Calculated properties

Task: estimate the TM result for a V_W^{×} center (site 1 of 3) in orthorhombic ordered TaW2.5Mo0.5 (space group Pbam, No. 55) (32-atom simulation cell).
Answer: average DOS within approximately ±0.4 eV of the Fermi level 0.545 states/eV per atom

Q: What does rMS-RPBEl give for rhombohedral Mg4NiAu2(10-10) (space group R-3m, No. 166) (6.4 Å thin film)?
A: The computed band gap is 0.0 eV.

Q: What does SCAN give for tetragonal Y8Sn5Bi (space group I-4, No. 82)?
A: The average DOS within approximately ±0.4 eV of the Fermi level is 0.647 states/eV per atom.

Task: estimate the DFT (LDA) result for a V_Te^{×} center (site 3 of 5) in tetragonal La4AsTe7 (space group P-4m2, No. 115) (24-atom simulation cell) (remark: doubtful).
Answer: average DOS within approximately ±0.4 eV of the Fermi level 0.176 states/eV per atom

Task: estimate the DFT-HSE06 result for orthorhombic Au5Ag2Al(100) (space group Pbam, No. 55) (14.0 Å thin film).
Answer: computed band gap 0.0 eV

Task: estimate the DFT-HSE06 result for a Mg_V center in cubic VIr3 (space group Pm-3m, No. 221) (with 25% magnesium).
Answer: average DOS within approximately ±0.4 eV of the Fermi level 0.495 states/eV per atom

Q: What does DFT-PBEsol give for a Cl_P center in triclinic Y6SbP2Se3 (space group P-1, No. 2) (site fraction 1/6)?
A: The substitution energy E_sub is 0.8 eV.

Task: estimate the DFT-HSE06 result for tetragonal MgGa2GeN4(100) (space group I-42m, No. 121) (6.9 Å thin film).
Answer: computed minimum direct band gap 0.842 eV

Task: estimate the DFT-HSE06 result for a Se_i^{×} center in monoclinic Hf2Se3 (space group P21/m, No. 11) (30-atom cell, Se-rich growth conditions) (remark: doubtful: it includes the strain energy of another functional's geometry).
Answer: ΔE_f 1.7 eV

Q: What does HISS+SOC give for the (11-20) surface of YHfCoAs2 (space group P63mc) (8.0 Å film)?
A: The IP is 4.0 eV.

Task: estimate the r²SCAN+rVV10 result for Pb substituting for P (site 1 of 2) in BaGe7P12 (space group R-3) (1 in 24).
Answer: substitution energy E_sub 1.4 eV

Task: estimate the BLYP result for a Lu_Ir center in tetragonal iridium dioxide (IrO2) (space group P42/mnm, No. 136) (site fraction 1/8).
Answer: substitution energy E_sub -6.1 eV